## clean Si(111)(2×2), adatom–rest-atom model, F atom (bonded to Si of the surface) of reacted HF (split into F (on Si) and H (on Si)), adsorbed at an areal density of 0.65/nm²
r2SCAN+rVV10 results
remark: the real surface's full reconstruction is left out; other products may be lower
F–Si bond length to the surface: 1.60 Å
height along the surface normal, measured from the adsorbate-free slab's topmost heavy atom: 1.8 Å